MS-PBEl predicts that MnGaGe [P4/nmm, #129] (-3.6% biaxial strain in the (100) plane) has a density of states within about 0.2 eV of the Fermi level of 0.357 states/eV per atom, a spin polarisation near the Fermi level of -11.34 % and a largest spin moment on one atom of 1.977 μB. As measured, unstrained MnGaGe (Cu2Sb type, P4/nmm) has an ordered moment of 1.66 μB (for Mn, M(I) site). r2SCAN+rVV10 gives BiGaSeTe₂ [R3̄m, #166] a lowest optical phonon at the zone centre (negative if imaginary) of -43.52 cm⁻¹. r²SCAN predicts that Na₂Sc₂S₃Te [C2, #5] (remark: doubtful: it relaxed to a cell whose proportions differ from the given one's by over 8%) has a static permittivity of 8.2. PBEsol gives Ni₃Al₂Si [P4/mmm, #123] an energy of formation of -0.62 eV per atom. r2SCAN+SOC gives FrLiHgTeSe [C222₁, #20] a calculated band gap of 0.94 eV. PET-OMAD-S (machine-learned potential) gives Ba2ZnIn [Fm-3m] (remark: without LO-TO splitting) a top optical phonon of 94 cm⁻¹. PET-MAD-S 1.6 (machine-learned potential) gives Mg2CuInS4 [I-42m] a shear modulus (Hill average) of 22.19 GPa, a Young's modulus (Hill average) of 59.57 GPa, an elastic constant C11 of 78.21 GPa, an elastic constant C12 of 54.85 GPa, an elastic constant C13 of 55.14 GPa and an elastic constant C33 of 80.57 GPa. HSE06 predicts that MgSc₂C [R3̄m, #166] has a bulk modulus of 69 GPa. HSE06+D3(BJ) predicts that Ti₂S₃Te [P3m1, #156] has a bulk modulus of 48 GPa. PBEsol predicts that TiVMo2O6 [R3] (+2.4% biaxial strain in the (0001) plane) (remark: doubtful: it relaxed to a cell whose proportions differ from the given one's by over 8%) has a lowest optical phonon at the zone centre (negative if imaginary) of -55.13 cm⁻¹. DD-RSH-CAM predicts that GaNbO4 [I-4] has a calculated band gap of 9.44 eV. r²SCAN predicts that pyrite-type ZnO₂ (-4.5% biaxial strain in the (001) plane, other dimensions held) has a lowest optical phonon at the zone centre (negative if imaginary) of 119.1 cm⁻¹, a mean electronic relative permittivity of 3.784 and a long-wavelength refractive index (mean over directions) of 1.945. vdW-DF3-opt2 predicts that In4Al2As3Sb3 [P3m1] (remark: doubtful: it includes the strain energy of another functional's geometry) has an energy of formation of -0.13 eV per atom. r²SCAN predicts that InRhF₆ [R3̄, #148] has a static permittivity of 5.4. HSE06 gives MnGa₄ [Pnnm, #58] (remark: not the ground state) a net moment of 0.84 μB per atom. r2SCAN+SOC predicts that ScCu₄Cd [F4̄3m, #216] (-1.2% biaxial strain in the (110) plane) has a density of states within about 0.2 eV of the Fermi level of 0.471 states/eV per atom, an energy relative to the unstrained cell of 3.107 meV/atom and a mean in-plane stress, positive in tension of -2.995 GPa. PBEsol+DMFT predicts that ZrVCu2Ge4 [P4mm] has a largest lasting moment of a d shell in the paramagnet of 0.227 μB, a largest instantaneous moment of a d shell of 1.917 μB and a mass enhancement of the quasiparticles of 1.180. r²SCAN gives Cs₂CaCl₂I₂ [I4/mmm, #139] (+1.5% uniaxial strain along [100]) a static permittivity of 6.1. HSE06+D3(BJ) predicts that VTe₂ [P3̄m1, #164] (+1.2% shear strain between [1-100] and [0001]) has a lowest optical phonon at the zone centre (negative if imaginary) of 105.3 cm⁻¹. evGW0@r2SCAN gives KInC₂O₆ [R3̄, #148] (-0.8% biaxial strain in the (0001) plane) a calculated smallest direct gap of 7.709 eV. SCAN+rVV10 gives YScCuAg [P4mm, #99] a density of states within about 0.2 eV of the Fermi level of 0.597 states/eV per atom and a mean Fermi velocity of 4.678 10⁵ m/s. LDA gives AgGeSeS₂ [C2/m, #12] (-1.5% biaxial strain in the (001) plane) a density of states within about 0.2 eV of the Fermi level of 0.557 states/eV per atom. HSEsol predicts that ZrTiAgIn [P4mm] (on the lattice of ZrTiCuIn) has a density of states within about 0.2 eV of the Fermi level of 0.604 states/eV per atom. r2SCAN+D4 predicts that CuAgB₂S₄ [I4̄, #82] has a volume of 15.0 Å³ per atom.